Computed values

| Compound | Case | Theory | Remark | Base-10 logarithm of the uptake rate on Cu(111) relative to HfO$_2$ at 150 °C | Base-10 logarithm of the uptake rate on Cu(111) relative to HfO$_2$ at 250 °C | Base-10 logarithm of the uptake rate on Cu(111) relative to HfO$_2$ at 350 °C |
|---|---|---|---|---|---|---|
| clean copper (111) versus OH-terminated amorphous HfO$_2$ (6.7 OH/nm²) | initial uptake of HfI4 after the inhibitor pyridine (100 Pa; a full layer wherever it stays), partial pressure of the precursor: 10 Pa | transition-state theory on rev-vdW-DF2//r2SCAN+rVV10 (no better than guessing on published processes) | this method missed its lab check on sticking probabilities; first steps on ideal surfaces, not a film's selectivity; one patch of a glass that a learned potential made; this approach missed its lab check on selectivity; uptake on Cu(111) is rough; uptake on HfO2 may be too high | 0.0 | 0.0 | -0.9 |